Calculated properties

Electron transport in Ba<sub>2</sub>(C<sub>3</sub>O<sub>3</sub>N<sub>3</sub>)(OCN) (space group No. 2) was studied in HSE06 with spin–orbit coupling, where its Seebeck coefficient S at T = 600 K and doping concentration 1e+18 cm⁻³ equals -679 uV/K, its Seebeck coefficient S at T = 600 K and doping concentration 1e+19 cm⁻³ equals -481 uV/K, its Seebeck coefficient S at T = 600 K and doping concentration 1e+20 cm⁻³ equals -283 uV/K and its Seebeck coefficient S at T = 600 K and doping concentration 1e+21 cm⁻³ equals -90 uV/K.